First-principles data

Li2ZnCdIn2Se6 (P1) by PBEsol -> reciprocal of the direction-averaged inverse hole effective mass 0.387 m_0, G_Hill 15.27 GPa, isotropic Young's modulus in the Voigt–Reuss–Hill (VRH) scheme 40.50 GPa, max. Γ phonon freq. (computed cell) 395.1 cm⁻¹, ΔH_mix relative to LiCdInSe3 (Cm) and LiZnInSe3 (Cm) 0.988 meV atom⁻¹, ν_VRH 0.326
RhScAl2S6 (R-3) by LDA (remark: doubtful: it includes the strain energy of another functional's geometry) -> ΔH_mix relative to RhAl3S6 (R-3) and RhSc3S6 (R-3) 28.12 meV atom⁻¹